linear response in PBEsol gives In2PdTe3 [No. 166] an electron-phonon interaction constant λ of 0.70.
linear response in r2SCAN predicts that Rh2ThGe2 [No. 139] has an electron-phonon interaction constant λ of 0.49.